{"formula": "substitutional S on Si sites at the MoSi2(110)/TiN(111) interface (tetragonal MoSi2, N-terminated TiN)", "case": "one solute atom per 0.71 nm², matched at 4:9 surface cells, rotated by 0.1°, TiN strained by 0.9% and 0.6%", "xc": "r2SCAN", "remark": "not checked against measurements; an idealized interface, with no sites tried inside the TiN; the fracture surfaces are metastable", "free-surface segregation energy from a substitutional site in bulk MoSi2 (negative if bound) (solute on the MoSi2 fracture surface) [eV]": -4.05}